formula  symmetry  system  method  a-axis lattice constant [Å]  cell length b [Å]  lattice constant c [Å]  ρ_calc [g/cc]  mean nearest-neighbor separation [Å]  minimum distance from Ga to its nearest neighbors [Å]
In2GaAs3  C2/m  (001) in-plane biaxial strain of +1%  GGA-PBEsol  5.727  5.598  16.55  6.564  2.659  2.717